Simulation summary

LaCo2Ge2 (I4/mmm), (100)-oriented surface, 6.0-Å-thick slab / DFT (LDA) (remark: doubtful: it includes the strain energy of another functional's geometry) / γ_surf 1.81 J/m2
Mn2AlAs (P21), (100) surface, 14.1 Å film / CHGNet 0.3.0 (machine-learned potential) / γ_surf 0.84 J/m2
ScGe (Cmcm), (010)-oriented surface, 10.0-Å-thick slab / DFT (LDA) (remark: doubtful: it includes the strain energy of another functional's geometry) / γ_surf 1.28 J/m2
monoclinic InGaO3 (C2/m), (100)-oriented surface, 6.4-Å-thick slab / PBE+D3(BJ) (remark: doubtful: it includes the strain energy of another functional's geometry) / γ_surf 0.71 J/m2
L12 TaCo3 (Pm-3m), (111) surface, 4.1 Å film / MS2 (remark: doubtful: it includes the strain energy of another functional's geometry) / γ_surf 3.23 J/m2
MoSi (P213), (001)-oriented surface, 4.9-Å-thick slab / DFT-PBE / γ_surf 2.06 J/m2
LiAg2Cd (Fm-3m), (110)-oriented surface, 9.4-Å-thick slab / r2SCAN+D3(BJ) (remark: doubtful: it includes the strain energy of another functional's geometry) / γ_surf 1.04 J/m2
FeCo2Ni3 (C2/m), (100)-oriented surface, 4.0-Å-thick slab / PET-OMat-S (machine-learned potential) / γ_surf 2.00 J/m2
HfTiN (Cmmm), (100) surface, 13.9 Å film / DFT (LDA) (remark: doubtful: it includes the strain energy of another functional's geometry) / γ_surf 2.44 J/m2
TaAl (P4/mmm), (110)-oriented surface, 9.9-Å-thick slab / DFT-PBEsol / γ_surf 2.27 J/m2
body-centered cubic Ta, (001)-oriented surface, 6.6-Å-thick slab / EAM (force field) / γ_surf 2.03 J/m2; vs expt.: Ta (Im-3m): mean surface energy = 2.5 J/m² (at the melting point)
FeCoNi (P3m1), (11-20)-oriented surface, 3.7-Å-thick slab / EAM (force field) / γ_surf 2.06 J/m2